Computed values

Crystal  Symmetry  Case  Theory  Result
tetragonal SrMgSn2Al  I-4m2  -  GGA-PBEsol  lowest ω_opt(Γ) (< 0 if imaginary) 54.46 cm⁻¹; ρ_ph(300 K) in the ab plane 53.86 uOhm cm; c-axis ρ_e-ph at 300 K 18.90 uOhm cm; dimensionless electron–phonon coupling λ_el-ph 0.517; electronic MFP λ_e (T = 300 K) 6.847 nm
monoclinic MgOBr  C2/m  -  HSE06+D3  lowest ω_opt(Γ) (< 0 if imaginary) -190.0 cm⁻¹
η-Hf3N2  R-3m  external pressure of 4.5 GPa  r²SCAN  lowest ω_opt(Γ) (< 0 if imaginary) 98.41 cm⁻¹
Cs2SnCl5Br  I4mm  -  r²SCAN  lowest ω_opt(Γ) (< 0 if imaginary) 44.06 cm⁻¹; mean high-frequency relative permittivity 2.802; static refractive index n(0) averaged over directions 1.674